DFT results

| compound | symmetry | method | remark | highest zone-center phonon frequency [cm-1] |
|---|---|---|---|---|
| Li2PtIn | F-43m | PET-OMAD-S (machine-learned potential) | without LO-TO splitting | 379 |